Y-Li-In compound Y$_5$LiIn$_4$ (space group P4/mmm) by BLYP (remark: doubtful: it includes the strain energy of another functional's geometry) → formation enthalpy -0.34 eV per atom
Ag-Pt-Au compound AgPtAu$_6$ (space group I4/mmm), (110)-plane biaxial strain: +2.25% by PBEsol (remark: doubtful) → DOS within ~0.2 eV of E$_F$ 0.310 states/eV per atom, E$_{strain}$ 7.488 meV atom⁻¹
Ag-Cu-In compound Ag$_2$CuIn$_2$ (space group I4/mmm) by HISS → atomic volume 19.2 A^3/atom
La-Pd compound LaPd$_5$ (space group F$\bar{4}$3m), in the LaCu$_5$ lattice by r²SCAN+SOC → DOS within ~0.2 eV of E$_F$ 0.709 states/eV per atom
ordered HfSn$_{0.5}$Ge$_{0.5}$O$_4$ (space group I$\bar{4}$m2), shear strain of +1.5% between the [110] and [001] directions by vdW-DF2 (remark: doubtful) → m$_h$* (harmonic average over directions) 1.630 mₑ
Co-Ag-Ru compound Co$_2$Ag$_2$Ru$_3$ (space group Cm) by HSE06 (remark: doubtful: it relaxed to a cell whose proportions differ from the given one's by over 8%) → atomic volume 14.6 A^3/atom
Pb2FeMoO6 (space group P4/mmm) by TPSS → magnetization M 0.36 μB per atom
V-Rh-Co compound V$_3$Rh$_3$Co$_2$ (space group Immm) by PBEsol → a 3.556 angstrom, b-axis length 3.705 angstrom, cell length c 15.01 angstrom, density ρ 9.731 g/cm^3, average nearest-neighbor distance ⟨d$_{NN}$⟩ 2.490 angstrom, minimum first-shell distance around Co 2.418 angstrom